According to HSE06 ΔSCF on r2SCAN+rVV10 geometries, a Cl atom (in Cl3Ge; bonded to Ge, and to Hf of the surface; one of 2 alike) of reacted GeCl4 (split into Cl3Ge (on Hf and O) and Cl (on Hf)) on hydroxylated monoclinic HfO2 (-111) facet with 2.3 terminal OH and 2.3 μ-OH groups per nm² (coverage 0.76 per nm²) (remark: not checked against measurements; other products may be lower) has a Cl 2p3/2 binding energy minus that of Cl bonded to Ge in gaseous GeCl4 of -2.78 eV.